Calculated properties

| compound | space group | system | method | remark | isotropic hyperfine parameter a for zirconium-91 [MHz] |
|---|---|---|---|---|---|
| monoclinic ZrO₂ | P2₁/c | F at an interstitial site complexed with substitutional N on the O site (Fᵢ–N_O), charge -1, spin 1/2, on the O site with 3 Zr at a mean 2.09 Å, about C1 symmetry, nucleus: Zr with 6 O at 2.07 to 2.35 Å, 1 N at 2.13 Å and 1 F at 2.54 Å, 2.13 Å from the atom with the most spin | HSE06 hybrid DFT | this charge is never the stable one; the isotropic part is numerically unsure by about 3 MHz; the isotropic part lacks core polarization | -3.37 |
| ordered Hf₀.₅Zr₀.₅O₂ | Pc | substitutional Ti on the Hf site complexed with substitutional Sc on the Hf site (TiHf–ScHf), polar orthorhombic phase, Hf and Zr in alternate (001) planes, charge 0, spin 1/2, about C1 symmetry, nucleus: Zr with 7 O at 2.03 to 2.26 Å, 3.16 Å from the atom with the most spin | PBEsol on HSE06 geometries | hardly checked against measurements for such a metal; a lower, rearranged state exists; the isotropic part is numerically unsure by about 3 MHz; the isotropic part lacks core polarization | 1.39 |